Crystal, Space group, Case, Theory, Remark, Result, observed
CoZnSi₂As₂, #160, -, DFT (PBEsol), -, E_form 0.03 eV/atom, -
GaScO3, R3c, -1.6% uniaxial strain along [11-20], DFT (PBE), -, electron effective mass 0.47 m_e, -
TaWC₂, #123, -, r2SCAN meta-GGA, -, average volume per atom 10.8 Å³/atom, -
CsRbSiBrI₅, #44, -, DFT (PBEsol), doubtful: the gap is so narrow that the bands may be crossed or inverted, calculated VBM–CBM gap 0.10 eV, -
Sc₂InN₃, #71, [100]–[010] shear strain: +6.75%, DFT (PBEsol), -, strain energy per atom 24.71 meV per atom; shearing stress (τ) 10.03 GPa, -
SnGe, F-43m, -, DFT (PBEsol), -, E_form 0.03 eV/atom, -
Na₂CuF₄, #14, -, DFT (PBE), -, highest spin moment of any atom 0.699 μ_B, -
CdHgTe₂, #115, -, PBE+D3(BJ), -, E_form -0.20 eV/atom, -
monoclinic RhBi₂, -, -, HSE06 hybrid DFT, -, calculated VBM–CBM gap 0.00 eV, "RhBi2 (phase not stated): band gap 0 eV (a metal, no gap)"
RhCoPt₂, #123, -, DFT (PBE), -, lattice parameter a 3.843 Å; lattice parameter c 7.705 Å, -
Al3InN4, I4/mmm, -, HSE03, -, calculated lowest direct band-gap energy E_dir 4.384 eV, -
SrGa₂As₂, #14, "-3% equibiaxial strain in (001), other strain components zero", HSE06@PBE, "doubtful: the k-points may have missed a band edge, or a crossing of bands", calculated VBM–CBM gap 1.66 eV, -